Computed values

Within DFT (r2SCAN), Ni2PtAl (P4/mmm) is found to have a bulk modulus of 215 GPa.
Ni4Rh3B4 (Immm) was studied in DFT (r2SCAN), where its bulk modulus equals 281 GPa.